At the GGA-PBEsol level, the (10-10) surface of niobium subcarbide (Nb2C) (P-3m1) (5.4 Å thin film) shows a density of states within about 0.2 eV of the Fermi energy of 1.032 states/eV per atom.

At the GGA-PBEsol level, the Hg1 Pt1 Sn1 (110) surface (F-43m) (9.1 Å thin film) shows a density of states within about 0.2 eV of the Fermi energy of 0.487 states/eV per atom.